HSE06 on r2SCAN geometries predicts that 4H-SiC (P63mc) with Tl on 6.25% of the Si sites (3.0×10²¹ cm⁻³) (periodic array of neutral dopants, site beside 4 C (hexagonal), at the undoped r2SCAN lattice, site symmetry 3m, no spin-orbit coupling) (remark: not checked against measurements; another form is close in energy, and other methods may prefer it; the valence band edge is ill-defined) has a calculated mean energy of the lowest minority-spin impurity band in the gap (above the valence band edge) of 0.10 eV, a calculated bottom of the lowest minority-spin impurity band in the gap (above the valence band edge) of -0.38 eV, a calculated top of the lowest minority-spin impurity band in the gap (above the valence band edge) of 1.42 eV, a filling of the lowest minority-spin impurity band in the gap of 89 %, a share on Tl of the lowest minority-spin impurity band in the gap of 19 % and a share on Tl's neighbors of the lowest minority-spin impurity band in the gap of 39 %.